{"formula": "glassy InGaZnO4", "case": "10 O atoms (those within 4 Å of the defect) at an O vacancy (charge +2; the missing O was bonded to 1 In, 1 Ga and 1 Zn; nearest metals In at 1.7 Å, Zn at 2.1 Å, Zn at 3.0 Å, Ga at 3.1 Å and Ga at 3.4 Å)", "xc": "r²SCAN", "remark": "not checked against measurements; a learned potential made the glass; includes a lasting rearrangement of the glass; without the cell's charged background, about 0.2 eV higher per unit of positive charge", "initial-state contribution to the mean oxygen 1s binding-energy shift from the same atoms in the absence of the defect [eV]": -0.10}